DFT results

Crystal  Space group  Case  Theory  Remark  Result
BaF2  Fm-3m, cubic  fluorite structure, (001)[100] shear, other stress components relaxed  RPBE  -  true shear stress τ at γ = 21% 3.81 GPa; true shear stress τ at γ = 24.5% 4.29 GPa; true shear stress τ at γ = 28% 4.66 GPa
CoAl  Pm-3m, cubic  relaxed shear on the (110) plane in the [001] direction at a fixed hydrostatic pressure of −2 GPa, stress and strain measured from equilibrium at that pressure  DFT-r2SCAN  run without spin, though a magnetic state lies lower at the highest stress  true shear stress τ at γ = 1.4% 2.24 GPa; true shear stress τ at γ = 3.5% 5.55 GPa; true shear stress τ at γ = 7% 10.8 GPa; true shear stress τ at γ = 10.5% 15.3 GPa; true shear stress τ at γ = 14% 19.1 GPa; true shear stress τ at γ = 17.5% 21.9 GPa